Relaxed structures from a DFT study of interstitial Na at the threading screw (c-type) dislocation in AlN (P63mc)

They can include metastable forms and reference structures, such as a clean host or a free molecule. Learned potentials proposed many of the starting structures, and made any amorphous part.

The defect in the dipole's cell (Al336N336Na, charge +1), relaxed in r2SCAN:
673
Lattice="17.0646 -18.8737 2.4891 20.2065 18.8737 -2.4891 0 0 9.9566" pbc="T T T"
N 26.65 11.686 -1.411
N 17.386 11.671 -1.323
N 15.854 14.332 -1.297
N 20.47 11.689 -1.197
N 23.561 11.695 -1.229
N 18.928 14.398 -1.083
Al 14.232 9.885 -1.021
N 22.022 14.401 -1.039
Al 26.673 9.886 -0.866
Al 15.801 7.222 -0.824
Al 17.358 9.876 -0.762
Al 15.807 12.53 -0.819
N 20.474 17.103 -0.781
Al 25.107 7.204 -0.737
Al 23.563 9.891 -0.684
Al 25.128 12.58 -0.668
Al 17.342 4.505 -0.558
Al 18.901 7.187 -0.646
Al 22.007 7.188 -0.617
Al 20.46 9.882 -0.648
Al 18.914 12.574 -0.612
Al 22.02 12.581 -0.565
Al 20.446 4.496 -0.467
Al 23.557 4.493 -0.516
Al 17.366 15.259 -0.49
Al 20.476 15.271 -0.375
Al 18.887 1.81 -0.235
Al 21.986 1.806 -0.225
N 34.446 1.819 -0.23
N 4.923 4.508 -0.107
N 31.381 1.932 -0.011
Al 1.83 0.884 0.1
Al 4.917 0.884 0.095
N 7.987 4.619 0.094
Al 14.102 -0.917 0.195
Al 36.009 0.881 0.161
N 9.342 2.082 0.176
N 32.872 4.551 0.231
Al 26.479 -0.932 0.254
Al 7.954 0.928 0.251
Al 32.863 0.95 0.289
N 9.6 7.211 0.399
Al 15.758 -3.576 0.491
Al 25.045 -3.612 0.503
Al 6.464 3.597 0.481
N 11.156 9.894 0.54
N 11.066 -4.5 0.602
N 11.163 4.512 0.585
N 29.79 -4.496 0.682
Al 11.069 1.504 0.674
N 29.728 4.507 0.699
Al 12.661 -3.524 0.825
Al 29.601 -1.551 0.76
Al 7.982 6.351 0.805
N 12.711 7.21 0.758
Al 26.576 -6.373 0.883
Al 28.043 -3.851 0.902
Al 31.358 3.571 0.903
Al 9.454 3.778 0.882
N 28.19 7.199 0.891
N 14.26 9.901 0.881
N 12.874 1.969 1.034
N 26.636 9.881 1.033
N 7.985 -4.483 1.06
N 14.281 4.559 1.094
N 15.817 7.213 1.077
N 17.369 9.89 1.137
N 15.825 12.571 1.077
Al 11.133 -6.281 1.183
N 31.443 -1.916 1.198
N 9.571 -1.729 1.227
N 26.599 4.533 1.151
Al 11.12 6.308 1.165
N 25.074 7.203 1.159
N 23.542 9.9 1.216
N 25.098 12.597 1.234
Al 9.575 -8.985 1.326
Al 29.742 -6.305 1.277
N 28.033 1.85 1.285
N 17.342 4.476 1.342
Al 29.785 6.291 1.287
N 18.903 7.179 1.254
N 21.994 7.183 1.284
Al 12.672 8.998 1.317
N 20.456 9.89 1.252
N 18.918 12.597 1.287
N 22.007 12.601 1.335
N 4.913 -4.475 1.353
N 20.437 4.472 1.434
N 23.534 4.475 1.385
N 17.379 15.294 1.407
Al 9.571 -3.611 1.513
N 6.443 -1.773 1.532
Na 30.038 0.941 1.507
Al 28.226 8.989 1.475
Al 14.225 11.681 1.479
N 20.471 15.299 1.524
Al 8.023 -6.296 1.556
N 15.761 1.752 1.577
N 25.046 1.766 1.581
Al 28.184 3.644 1.611
Al 12.704 3.687 1.557
Al 14.236 6.346 1.574
Al 15.79 9.003 1.623
Al 31.347 -3.67 1.657
N 3.369 -1.771 1.677
N 34.426 -1.759 1.66
N 18.866 1.771 1.666
N 21.966 1.77 1.675
Al 26.654 6.327 1.655
Al 25.106 8.993 1.727
Al 26.66 11.655 1.672
Al 17.334 6.295 1.813
Al 18.902 8.979 1.804
Al 22.007 8.985 1.84
Al 17.361 11.665 1.757
Al 15.824 14.318 1.762
Al 6.481 -3.607 1.922
Al 15.768 3.608 1.912
Al 20.445 6.289 1.914
Al 23.553 6.293 1.866
Al 20.463 11.676 1.88
Al 23.565 11.684 1.85
N 17.281 -0.928 1.985
N 20.386 -0.923 1.971
N 23.448 -0.933 1.992
N 1.813 0.923 2.001
N 4.915 0.932 2
Al 25.102 3.605 1.963
Al 18.921 14.364 1.994
Al 22.024 14.373 2.039
Al 3.376 -3.601 2.085
N 14.08 -0.974 2.115
N 26.407 -0.927 2.099
N 7.958 0.945 2.116
N 35.964 0.926 2.056
Al 18.877 3.601 2.073
Al 21.988 3.599 2.088
Al 7.897 -0.883 2.225
Al 10.678 -0.707 2.207
Al 14.128 0.95 2.186
Al 26.614 0.922 2.204
N 32.747 0.953 2.229
N 18.881 -14.374 2.336
N 18.856 -3.611 2.253
N 21.961 -3.618 2.268
Al 4.913 -0.909 2.342
Al 32.814 -0.943 2.274
Al 17.303 0.912 2.332
Al 23.512 0.908 2.345
Al 20.491 17.063 2.293
N 15.766 -14.365 2.433
N 20.419 -6.299 2.433
N 15.742 -3.615 2.386
N 25.07 -3.631 2.413
N 29.307 -1.018 2.422
Al 1.826 -0.909 2.387
Al 35.991 -0.91 2.393
Al 20.412 0.91 2.362
N 10.986 1.01 2.441
N 6.481 3.625 2.387
N 17.323 -11.684 2.517
N 20.43 -11.68 2.484
N 18.873 -8.99 2.518
N 21.976 -8.983 2.549
N 17.313 -6.297 2.489
N 23.53 -6.313 2.527
N 23.524 -11.649 2.602
N 15.77 -8.995 2.633
N 14.215 -11.66 2.699
N 25.092 -9.007 2.73
N 14.206 -6.336 2.691
N 12.633 -3.678 2.73
Al 15.725 -1.765 2.724
Al 18.839 -1.782 2.659
Al 21.918 -1.788 2.671
Al 3.37 1.784 2.681
N 9.558 3.705 2.74
N 8.028 6.333 2.705
N 26.622 -6.357 2.784
N 28.124 -3.789 2.768
Al 27.815 -1.986 2.804
Al 24.936 -1.788 2.777
Al 6.448 1.789 2.777
Al 34.406 1.769 2.81
N 31.278 3.642 2.828
Al 17.336 -15.29 2.884
Al 20.434 -15.294 2.859
N 12.645 -8.987 2.89
Al 20.404 -4.484 2.906
Al 18.882 -12.595 3.036
N 11.083 -11.668 3.004
Al 17.314 -4.478 2.963
Al 23.495 -4.498 2.986
Al 9.498 1.859 3.044
Al 4.916 4.487 2.969
Al 14.238 -15.278 3.058
Al 15.784 -12.587 3.141
Al 21.973 -12.589 3.08
Al 17.334 -9.895 3.146
Al 20.423 -9.89 3.106
Al 18.871 -7.186 3.068
Al 21.959 -7.185 3.092
N 11.085 -6.299 3.083
N 11.161 6.288 3.065
Al 23.506 -9.878 3.221
N 9.537 -8.984 3.224
Al 15.787 -7.2 3.194
N 29.782 -6.274 3.177
Al 14.236 -4.536 3.176
Al 7.982 4.528 3.227
N 29.742 6.307 3.192
N 12.709 8.985 3.217
Al 14.235 -9.878 3.33
Al 25.044 -7.219 3.275
Al 26.544 -4.571 3.28
Al 12.722 -1.957 3.319
Al 32.895 4.531 3.262
Al 12.686 -12.556 3.39
N 9.428 -3.72 3.382
N 28.195 8.993 3.375
N 14.26 11.694 3.376
Al 26.63 -9.877 3.471
Al 12.679 -7.197 3.48
N 7.961 -6.326 3.457
Al 31.367 1.935 3.463
N 12.67 3.53 3.453
N 28.104 3.721 3.492
N 14.25 6.28 3.468
Al 9.567 7.199 3.47
N 15.808 8.986 3.521
Al 11.126 -9.887 3.629
Al 28.178 -7.192 3.579
N 31.362 -3.587 3.56
N 26.614 6.336 3.555
N 25.085 8.998 3.626
Al 11.121 9.895 3.62
N 26.641 11.672 3.573
N 15.836 14.385 3.647
Al 11.102 -4.512 3.669
Al 11.077 4.505 3.684
N 17.348 6.273 3.712
N 18.911 8.975 3.703
N 22.003 8.981 3.741
N 17.375 11.68 3.652
Al 9.57 -7.204 3.842
Al 29.696 -4.496 3.763
N 6.437 -3.573 3.831
N 10.965 -1.362 3.803
N 15.784 3.567 3.803
Al 29.759 4.53 3.764
N 20.447 6.272 3.814
N 23.54 6.274 3.768
Al 12.663 7.197 3.847
N 20.467 11.687 3.781
N 23.557 11.699 3.75
N 25.084 3.569 3.875
N 18.93 14.389 3.895
N 22.026 14.4 3.94
N 3.353 -3.572 3.984
N 29.644 1.24 4.013
N 18.884 3.574 3.971
N 21.984 3.57 3.988
Al 28.22 7.209 3.962
Al 14.225 9.89 3.959
N 7.913 -0.861 4.073
Al 29.189 -0.462 4.051
N 26.589 0.841 4.102
N 14.118 0.869 4.099
Al 14.196 4.491 4.148
Al 26.666 9.879 4.116
Al 15.799 12.557 4.148
Al 7.976 -4.591 4.177
Al 9.293 -2.052 4.206
N 4.898 -0.874 4.241
N 32.904 -0.872 4.207
N 17.301 0.879 4.225
N 23.517 0.868 4.247
Al 26.615 4.592 4.246
Al 15.776 7.193 4.153
Al 25.091 7.221 4.242
Al 17.346 9.875 4.214
N 20.503 17.098 4.193
N 1.822 -0.877 4.285
N 36.009 -0.873 4.287
N 20.418 0.879 4.261
Al 12.443 1.764 4.251
Al 27.967 2.044 4.262
Al 18.888 7.184 4.331
Al 20.454 9.88 4.33
Al 23.557 9.896 4.296
Al 25.127 12.582 4.311
Al 4.916 -4.503 4.433
Al 17.312 4.494 4.417
Al 21.998 7.189 4.362
Al 18.913 12.568 4.368
Al 22.019 12.581 4.414
Al 31.534 -1.994 4.515
Al 20.433 4.494 4.511
Al 23.544 4.496 4.462
Al 17.376 15.25 4.491
N 15.794 -1.822 4.619
N 18.874 -1.812 4.557
N 21.972 -1.817 4.572
N 3.399 1.812 4.58
Al 15.7 1.806 4.596
Al 20.483 15.268 4.602
Al 6.448 -1.806 4.671
N 25.068 -1.827 4.68
Al 34.47 -1.819 4.694
N 6.532 1.813 4.678
Al 18.854 1.808 4.735
Al 25.078 1.798 4.672
N 34.485 1.835 4.704
N 17.321 -15.262 4.784
N 20.435 -15.262 4.759
N 20.425 -4.503 4.806
Al 3.373 -1.809 4.762
N 28.177 -1.8 4.796
Al 21.972 1.806 4.752
N 18.88 -12.578 4.935
N 17.321 -4.507 4.862
N 23.543 -4.511 4.888
N 9.713 1.862 4.901
N 4.948 4.5 4.871
N 14.2 -15.262 4.953
N 15.764 -12.575 5.041
N 21.989 -12.57 4.981
N 17.328 -9.897 5.045
N 20.433 -9.885 5.007
N 18.877 -7.197 4.967
N 21.985 -7.191 4.993
N 23.541 -9.874 5.12
N 15.784 -7.226 5.092
N 14.261 -4.614 5.071
Al 17.333 -0.879 5.059
Al 20.417 -0.882 5.053
Al 23.502 -0.878 5.093
Al 1.848 0.887 5.077
Al 4.954 0.883 5.083
Al 36.035 0.891 5.122
N 8.065 4.519 5.117
Al 17.332 -17.088 5.193
N 14.211 -9.876 5.228
N 25.101 -7.199 5.172
N 26.671 -4.498 5.17
N 12.909 -2.075 5.152
Al 14.298 -0.921 5.223
Al 26.6 -0.897 5.182
Al 8.144 0.924 5.18
N 32.937 4.641 5.154
N 12.653 -12.541 5.28
Al 18.875 -3.578 5.333
Al 21.969 -3.585 5.345
N 31.606 2.117 5.274
Al 18.885 -14.393 5.414
N 26.669 -9.879 5.369
N 12.649 -7.204 5.382
Al 33.005 0.969 5.352
N 9.614 7.201 5.367
Al 15.783 -14.392 5.512
N 11.094 -9.885 5.53
N 28.232 -7.187 5.476
Al 20.424 -6.28 5.513
Al 15.783 -3.592 5.452
Al 25.06 -3.59 5.506
Al 6.488 3.582 5.476
N 11.158 9.892 5.52
Al 17.337 -11.695 5.595
Al 20.429 -11.688 5.563
Al 18.881 -8.987 5.596
Al 21.972 -8.979 5.631
Al 17.335 -6.285 5.564
Al 23.521 -6.287 5.612
N 11.088 -4.503 5.567
N 11.183 4.509 5.577
Al 23.515 -11.67 5.691
Al 15.797 -9 5.714
N 9.54 -7.199 5.742
N 29.789 -4.462 5.659
Al 11.184 -1.495 5.653
N 29.74 4.493 5.669
N 12.707 7.198 5.744
Al 14.24 -11.671 5.771
Al 25.076 -8.989 5.81
Al 14.266 -6.346 5.785
Al 29.86 1.646 5.847
Al 9.587 3.532 5.803
Al 8.023 6.296 5.776
Al 26.628 -6.294 5.855
Al 12.797 -3.771 5.859
Al 28.17 -3.508 5.855
N 28.19 7.208 5.863
N 14.262 9.89 5.857
Al 12.681 -8.991 5.969
N 9.379 -1.96 6.017
Al 31.481 3.825 5.958
N 14.268 4.491 6.03
N 15.811 7.192 6.049
N 26.647 9.902 6.016
N 15.851 12.542 6.045
Al 11.13 -11.673 6.09
Al 11.131 -6.3 6.148
N 7.973 -4.55 6.081
N 28.01 1.975 6.109
N 26.59 4.567 6.148
N 25.074 7.217 6.141
N 17.373 9.873 6.112
N 12.681 1.74 6.195
Al 11.117 6.288 6.155
N 18.905 7.176 6.231
N 20.459 9.888 6.231
N 23.545 9.907 6.195
N 25.111 12.609 6.21
Al 9.577 -8.988 6.302
Al 29.725 -6.271 6.253
N 4.913 -4.47 6.332
N 31.349 -1.771 6.347
N 17.343 4.478 6.32
Al 29.78 6.306 6.267
N 21.997 7.182 6.263
Al 12.674 8.989 6.294
N 18.926 12.59 6.268
N 22.014 12.602 6.313
N 20.443 4.471 6.412
N 23.54 4.469 6.363
Al 14.238 11.67 6.446
N 17.398 15.287 6.394
Al 9.55 -3.678 6.541
N 15.81 1.779 6.499
Al 12.682 3.62 6.484
Al 14.23 6.301 6.527
Al 28.232 9 6.454
N 20.485 15.298 6.5
Al 8.017 -6.338 6.56
Al 31.307 -3.668 6.645
N 34.505 -1.788 6.593
N 6.494 -1.744 6.566
N 25.106 1.737 6.576
N 18.888 1.772 6.636
Al 28.15 3.703 6.628
Al 26.65 6.354 6.647
Al 15.789 8.987 6.595
N 3.39 -1.768 6.662
N 21.993 1.765 6.654
Al 25.111 9.009 6.707
Al 17.373 11.646 6.734
Al 26.684 11.688 6.65
Al 17.336 6.295 6.79
Al 23.557 6.293 6.844
Al 18.906 8.974 6.781
Al 22.012 8.986 6.818
Al 23.576 11.691 6.828
Al 15.864 14.273 6.759
Al 6.488 -3.602 6.901
Al 15.775 3.612 6.889
Al 25.106 3.598 6.942
Al 20.449 6.287 6.892
Al 20.471 11.675 6.859
N 17.334 -0.927 6.963
N 20.433 -0.924 6.952
N 23.549 -0.935 6.984
N 1.846 0.923 6.977
N 4.961 0.932 6.978
N 36.025 0.927 7.026
Al 18.884 3.602 7.047
Al 18.937 14.36 6.973
Al 22.038 14.375 7.017
N 17.357 -17.056 7.09
Al 3.382 -3.6 7.067
N 26.765 -1.002 7.101
N 14.293 -0.935 7.087
N 8.167 0.981 7.1
Al 21.995 3.596 7.067
N 18.876 -3.611 7.232
N 21.986 -3.619 7.242
Al 8.128 -0.943 7.173
Al 11.572 0.723 7.178
Al 14.356 0.891 7.195
Al 26.726 0.935 7.196
N 32.998 0.93 7.2
N 18.895 -14.373 7.314
Al 4.953 -0.907 7.325
Al 33.095 -0.882 7.335
Al 17.343 0.914 7.306
Al 20.435 0.91 7.34
Al 23.547 0.907 7.331
Al 20.508 17.06 7.276
N 15.787 -14.358 7.411
N 20.431 -6.3 7.412
N 15.768 -3.617 7.358
N 25.099 -3.631 7.395
N 11.268 -0.993 7.415
Al 1.851 -0.909 7.367
Al 36.048 -0.909 7.375
Al 30.34 -0.658 7.369
N 6.503 3.62 7.371
N 17.334 -11.68 7.495
N 20.442 -11.683 7.463
N 18.881 -8.99 7.496
N 21.988 -8.99 7.529
N 17.324 -6.299 7.464
N 23.542 -6.307 7.51
N 29.987 1.028 7.523
N 23.55 -11.677 7.586
N 15.779 -8.985 7.612
Al 18.877 -1.782 7.64
Al 21.974 -1.789 7.647
N 14.236 -11.631 7.67
N 25.103 -9.004 7.705
N 14.222 -6.322 7.685
N 26.656 -6.34 7.74
N 12.693 -3.693 7.718
Al 15.801 -1.782 7.745
Al 25.096 -1.783 7.728
Al 3.4 1.784 7.655
Al 6.521 1.77 7.711
N 9.615 3.686 7.708
N 8.041 6.34 7.668
Al 20.45 -15.294 7.837
N 28.224 -3.663 7.763
Al 34.514 1.802 7.829
N 31.35 3.74 7.807
Al 17.351 -15.287 7.863
N 12.648 -8.979 7.869
Al 17.331 -4.482 7.938
Al 20.422 -4.483 7.884
Al 14.256 -15.257 8.019
Al 18.891 -12.594 8.014
N 11.091 -11.663 7.994
Al 18.88 -7.186 8.046
N 11.09 -6.275 8.049
Al 23.517 -4.488 7.973
Al 12.752 -1.848 8.017
Al 4.928 4.479 7.95
Al 15.795 -12.577 8.115
Al 21.986 -12.596 8.061
Al 17.34 -9.891 8.125
Al 20.43 -9.892 8.085
Al 21.971 -7.187 8.071
Al 31.457 1.905 8.13
N 11.165 6.307 8.056
Al 23.523 -9.891 8.196
N 9.541 -8.967 8.202
Al 15.799 -7.194 8.181
Al 25.067 -7.208 8.24
N 29.782 -6.285 8.158
Al 14.267 -4.519 8.203
Al 26.606 -4.54 8.198
Al 8.011 4.54 8.155
N 29.736 6.286 8.164
N 12.714 8.992 8.194
Al 14.246 -9.859 8.31
Al 9.527 1.964 8.298
Al 32.934 4.549 8.301
N 14.271 11.68 8.347
Al 12.725 -12.503 8.374
Al 26.634 -9.887 8.447
N 9.583 -3.517 8.437
Al 28.135 -1.945 8.356
N 12.824 3.73 8.354
N 14.291 6.334 8.428
N 28.197 8.985 8.353
Al 12.683 -7.186 8.454
N 8.002 -6.268 8.454
N 31.456 -3.72 8.495
N 28.172 3.569 8.521
N 26.637 6.297 8.541
Al 9.568 7.199 8.453
N 15.823 8.999 8.497
Al 11.127 -9.874 8.612
Al 28.183 -7.192 8.562
Al 11.149 4.517 8.642
N 25.095 8.99 8.604
Al 11.121 9.883 8.598
Al 11.175 -4.494 8.666
Al 29.77 -4.51 8.744
N 17.362 6.281 8.693
N 23.548 6.27 8.743
N 18.919 8.974 8.682
N 22.009 8.98 8.718
Al 9.588 -7.185 8.834
N 6.47 -3.558 8.791
N 11.285 1.376 8.777
N 15.816 3.58 8.799
N 25.093 3.558 8.841
Al 29.803 4.503 8.767
N 20.456 6.272 8.792
Al 12.681 7.209 8.814
N 29.899 -1.391 8.894
N 18.902 3.575 8.946
N 3.373 -3.571 8.965
N 14.337 0.871 9.043
N 21.995 3.57 8.966
Al 28.229 7.199 8.95
Al 8.059 -4.482 9.134
N 8.137 -0.86 9.087
N 26.644 0.814 9.1
Al 14.279 4.598 9.147
Al 9.814 -1.756 9.241
N 4.954 -0.873 9.217
N 32.994 -0.89 9.171
N 17.355 0.879 9.205
N 20.436 0.878 9.238
N 23.531 0.867 9.225
Al 12.959 2.062 9.178
Al 26.651 4.53 9.226
Al 31.594 -2.048 9.337
N 1.842 -0.88 9.265
N 36.026 -0.881 9.272
Al 4.947 -4.491 9.408
Al 28.112 1.893 9.422
N 18.842 -1.811 9.539
N 21.941 -1.823 9.54
N 25.009 -1.851 9.61
Al 6.558 -1.799 9.585
N 15.711 -1.807 9.646
N 3.371 1.813 9.554
N 6.455 1.828 9.607
Al 15.807 1.812 9.637
Al 25.101 1.798 9.642
N 20.449 -15.262 9.736
Al 3.408 -1.807 9.733
Al 34.494 -1.826 9.723
N 17.337 -15.259 9.764
N 17.294 -4.498 9.84
N 20.409 -4.504 9.784
N 14.226 -15.245 9.925
N 18.883 -12.575 9.914
N 18.864 -7.192 9.946
N 23.515 -4.521 9.871
N 12.527 -1.852 9.876
N 15.772 -12.563 10.016
N 21.992 -12.577 9.96
N 17.321 -9.884 10.024
N 20.428 -9.886 9.985
N 21.972 -7.197 9.97
Al 17.292 -0.878 10.047
Al 20.395 -0.885 10.028
Al 23.471 -0.892 10.049
N 23.531 -9.887 10.092
N 15.759 -7.194 10.077
N 25.07 -7.243 10.138
N 26.571 -4.65 10.089
N 14.18 -4.512 10.093
Al 17.37 -17.086 10.173
N 14.211 -9.865 10.208
N 27.882 -2.118 10.196
N 12.675 -12.53 10.272
N 26.666 -9.883 10.349
Al 18.857 -3.578 10.31
Al 21.952 -3.586 10.323
Al 18.896 -14.39 10.393
N 12.634 -7.193 10.351
Al 15.8 -14.377 10.488
Al 20.432 -11.689 10.541
N 11.091 -9.883 10.508
N 28.222 -7.198 10.468
Al 17.322 -6.276 10.546
Al 20.414 -6.28 10.49
Al 17.34 -11.686 10.574
Al 18.878 -8.983 10.574
Al 21.967 -8.984 10.605
Al 23.509 -6.299 10.582
Al 23.518 -11.678 10.66
Al 15.788 -8.979 10.694
N 9.543 -7.191 10.729
Al 14.252 -11.657 10.76
Al 25.061 -9.013 10.786
Al 14.224 -6.29 10.756
Al 12.678 -8.98 10.946
Al 11.128 -11.676 11.063
N 17.335 -17.062 12.073
